Formula & Space group & Method & Remark & Result \\
\hline
F-43m AlSb(110) on F-43m ScPtSb(110), fit 2 & - & r²SCAN+rVV10 with HSE06 band edges & - & valence band offset of AlSb with respect to ScPtSb -0.966 eV; conduction band offset of AlSb with respect to ScPtSb -0.189 eV \\
Sc3TaN4 & P63/mmc & r²SCAN & - & mass per unit volume 7.02 g/cc; E_hull (compound itself excluded from the hull) 6 meV per atom; E_coh 6.92 eV/atom; density of states at the Fermi level 0.06 per eV per atom \\
rhombohedral CaSnF6(01-12)/rhombohedral CaPtF6(01-12) interface & - & r²SCAN+rVV10 with HSE06 band edges & - & valence band offset of CaSnF6 with respect to CaPtF6 -2.26 eV; conduction band offset of CaSnF6 with respect to CaPtF6 1.07 eV \\
fcc Ag(100)/rhombohedral KLaS2(10-14) junction & - & r²SCAN+rVV10 & this method failed a lab check: work of separation & work of separation 0.735 J m-2 \\